RPBE run on RhIr3O8 [Cmmm, no. 65] finished: electronic DOS in a window of about ±0.4 eV centered on the Fermi energy = 0.463 states/eV per atom
MS2 run on khatyrkite (Al2Cu) finished: electronic DOS in a window of about ±0.4 eV centered on the Fermi energy = 0.345 states/eV per atom
DFT-LDA run on SnSi4C3Ge2 [Cm, no. 8], neutral Ge-on-Si antisite (site 2 of 4), 30-atom cell finished: electronic DOS in a window of about ±0.4 eV centered on the Fermi energy = 0.133 states/eV per atom
r2SCAN meta-GGA run on TiNbAl6 [Cmmm], Sn substituting for Al (site 2 of 3), 2.78% Sn finished: electronic DOS in a window of about ±0.4 eV centered on the Fermi energy = 0.290 states/eV per atom
r2SCAN meta-GGA run on HfTaN2 [Amm2, no. 38], Zr substitutional on Hf (site 2 of 2), 8.33% Zr finished: electronic DOS in a window of about ±0.4 eV centered on the Fermi energy = 0.315 states/eV per atom
r2SCAN meta-GGA run on WMoSi4 [P21/m] finished: electronic DOS in a window of about ±0.4 eV centered on the Fermi energy = 0.095 states/eV per atom
PBE+D3(BJ) run on gold, Al on a lattice site, 1 in 27 (remark: doubtful) finished: electronic DOS in a window of about ±0.4 eV centered on the Fermi energy = 0.257 states/eV per atom
DFT (PBEsol) run on potassium copper fluoride [Pm-3m, no. 221], Au substitutional on Cu, 25% Au finished: electronic DOS in a window of about ±0.4 eV centered on the Fermi energy = 0.297 states/eV per atom
r2SCAN meta-GGA run on SiAl7 [P4/mmm, no. 123] finished: electronic DOS in a window of about ±0.4 eV centered on the Fermi energy = 0.385 states/eV per atom
DFT-LDA run on ordered Ta0.5Nb0.5C [P-6m2, no. 187], P substitutional on C, 25% P finished: electronic DOS in a window of about ±0.4 eV centered on the Fermi energy = 0.458 states/eV per atom
r2SCAN meta-GGA run on HfZrTi2N4 [Pmmm], neutral Hf vacancy, 32-atom cell finished: electronic DOS in a window of about ±0.4 eV centered on the Fermi energy = 0.384 states/eV per atom
GFN1-xTB (tight binding) run on NbWSe4 [P-6m2, no. 187] (remark: doubtful: it relaxed to a cell whose proportions differ from the given one's by over 8%) finished: electronic DOS in a window of about ±0.4 eV centered on the Fermi energy = 0.549 states/eV per atom
AM05 run on Ge2SiC [P-4m2, no. 115] finished: electronic DOS in a window of about ±0.4 eV centered on the Fermi energy = 0.083 states/eV per atom
DFT (PBEsol) run on ordered Hf0.5Ti0.5N [P4/mmm, no. 123], Bi substitutional on Hf, 1 in 8 finished: electronic DOS in a window of about ±0.4 eV centered on the Fermi energy = 0.369 states/eV per atom
SCAN run on A15 Nb3Pb finished: electronic DOS in a window of about ±0.4 eV centered on the Fermi energy = 1.062 states/eV per atom
r2SCAN meta-GGA run on ThRu2Ge2 [I4/mmm, no. 139], neutral missing Th atom, 25-atom cell finished: electronic DOS in a window of about ±0.4 eV centered on the Fermi energy = 0.495 states/eV per atom